Simulation summary

| crystal | space group | system | theory | remark | result |
|---|---|---|---|---|---|
| Al2AsBi | P-4m2 | with the lattice vectors of Al2AsSb | PBE | - | mean nearest-neighbour (NN) spacing 2.546 angstrom; average of the 4 shortest interatomic distances from the Bi site 2.680 angstrom |
| ordered Ta0.5Nb0.5C | Pmma | with the lattice vectors of TaNbN2 | PBEsol | - | mean nearest-neighbour (NN) spacing 2.194 angstrom; average of the 6 shortest interatomic distances from the C site 2.195 angstrom |
| CdSnTe3 | R3m | +4.5% uniaxial strain along [1-100], other dimensions held | PBE | - | mean nearest-neighbour (NN) spacing 2.981 angstrom; d_min(Cd–first shell) 2.910 angstrom; maximum distance from Cd to its first-shell neighbors 3.962 angstrom |
| ordered CuIn0.5Al0.5O2 | R-3m | uniaxial [0001] strain of +3%, laterally clamped | PBEsol | - | mean nearest-neighbour (NN) spacing 1.931 angstrom; d_min(Cu–first shell) 1.879 angstrom; maximum distance from Cu to its first-shell neighbors 1.889 angstrom |
| Li-Pb compound Li3Pb | Fm-3m | with the lattice vectors of Li3Au | PBEsol | doubtful | mean nearest-neighbour (NN) spacing 2.689 angstrom; average of the 8 shortest interatomic distances from the Pb site 2.689 angstrom |
| CoCuAl2 | Cmme | +3% biaxial strain in the (001) plane, other dimensions held | PBE | - | mean nearest-neighbour (NN) spacing 2.512 angstrom; d_min(Co–first shell) 2.504 angstrom; maximum distance from Co to its first-shell neighbors 3.133 angstrom |
| Mn-Pt-Ni compound Mn3PtNi8 | P4/mmm | under biaxial strain of +3.6% in the (001) plane, other dimensions fixed | PBE | - | mean nearest-neighbour (NN) spacing 2.583 angstrom; d_min(Ni–first shell) 2.568 angstrom; maximum distance from Ni to its first-shell neighbors 2.665 angstrom |
| Ta-W-Rh-Cu compound TaWRh3Cu | R3m | with the lattice vectors of TaWCo3Cu | LDA | - | mean nearest-neighbour (NN) spacing 2.437 angstrom; average of the 6 shortest interatomic distances from the Rh site 2.332 angstrom |
| CdSnO2 | P4mm | on the lattice of MgSnO2 | PBE+D3(BJ) | - | mean nearest-neighbour (NN) spacing 2.193 angstrom; average of the 4 shortest interatomic distances from the Cd site 2.231 angstrom |
| clinopyroxene MgGeO3 | C2/c | +4.5% uniaxial strain along [001], other dimensions held | PBE | - | mean nearest-neighbour (NN) spacing 1.835 angstrom; d_min(O–first shell) 1.738 angstrom; maximum distance from O to its first-shell neighbors 1.856 angstrom |
| ordered Hf0.25Ti0.75 | P-6m2 | with the lattice vectors of HfZr3 | PBEsol | - | mean nearest-neighbour (NN) spacing 3.085 angstrom; average of the 12 shortest interatomic distances from the Ti site 3.145 angstrom |
| stannite Cu2CdSnSe4 | I-42m | +3% uniaxial strain along [110], other dimensions held | r2SCAN | - | mean nearest-neighbour (NN) spacing 2.496 angstrom; d_min(Sn–first shell) 2.596 angstrom; maximum distance from Sn to its first-shell neighbors 2.609 angstrom |
| Zr3TiC4 | Pm-3m | on the lattice of HfZr3C4 | r2SCAN | - | mean nearest-neighbour (NN) spacing 2.347 angstrom; average of the 6 shortest interatomic distances from the Ti site 2.347 angstrom |
| ordered W0.5Mo0.5Te2 | P21/m | uniaxial [100] strain of +3.6%, laterally clamped | PBE+D3(BJ) | - | mean nearest-neighbour (NN) spacing 2.737 angstrom; d_min(Te–first shell) 2.699 angstrom; maximum distance from Te to its first-shell neighbors 2.877 angstrom |
| Sr2IrPdO6 (strontium iridium palladium oxide) | I4/m | with the lattice vectors of Sr2IrNiO6 | PBE | - | mean nearest-neighbour (NN) spacing 2.077 angstrom; average of the 6 shortest interatomic distances from the Pd site 2.075 angstrom |
| ScV2N2Br | P-6m2 | uniaxial [1-100] strain of +4.5%, laterally clamped | PBEsol | - | mean nearest-neighbour (NN) spacing 2.098 angstrom; d_min(V–first shell) 1.981 angstrom; maximum distance from V to its first-shell neighbors 2.024 angstrom |